Calculated properties

HSE06 gives Bi1 La1 O6 Zn2 [#148] a calculated band gap of 3.5 eV.

HSE06 predicts that Cd4 Mg1 Te7 Zn2 [#44] (uniaxial ε_[100] = +2%, ε⊥ = 0) has a calculated band gap of 1.7 eV.